DFT results

- In1 Nb1 Ti2(110) (No. 123), 7.1 Å thin film: r2SCAN mean nearest-neighbour distance 2.778 angstrom, slab thickness between the outermost nuclei 5.020 angstrom, shortest interatomic distance d_min 2.705 angstrom